At the LDA level, tetragonal AgLaF<sub>4</sub> (space group P4/mmm) shows a formation energy per atom of -3.18 eV/atom. At the mBEEF level, tetragonal BeZnGe<sub>2</sub>Bi<sub>4</sub> (space group I-4) (remark: doubtful: it includes the strain energy of another functional's geometry) shows a formation energy per atom of 0.19 eV/atom.